At the r2SCAN with half a core hole level, an O atom (neighbours Ga at 1.89 Å (which has 4 O), In at 2.12 Å (3 O), In at 2.15 Å (5 O); 3.39 Å from the defect) at an O vacancy (charge 0; the missing O was bonded to 2 In and 2 Zn; nearest metals In at 1.5 Å, Zn at 2.3 Å, In at 2.3 Å, Zn at 3.3 Å and Ga at 3.4 Å) in amorphous InGaZnO4 of low density (5.24 g/cm³) (remark: such values missed their lab check; a learned potential made the glass) shows a shift of the onset of the O K-edge absorption (relative to the same atom without the defect) of -0.86 eV and a shift of the centroid of the O K-edge absorption (relative to the same atom without the defect) of -0.39 eV.

At the r2SCAN with half a core hole level, an O atom (neighbours Ga at 1.89 Å (which has 4 O), Zn at 1.91 Å (4 O), In at 2.13 Å (5 O); 2.3 Å from the defect) at an O vacancy (charge +2; the missing O was bonded to 1 In, 1 Ga and 1 Zn; nearest metals In at 2.3 Å, Zn at 2.5 Å, Ga at 2.7 Å, In at 3.4 Å and In at 3.5 Å) in amorphous In-Ga-Zn-O (In:Ga:Zn = 1:1:4) (remark: such values missed their lab check; a learned potential made the glass) shows a shift of the onset of the O K-edge absorption (relative to the same atom without the defect) of -0.18 eV and a shift of the centroid of the O K-edge absorption (relative to the same atom without the defect) of 0.10 eV.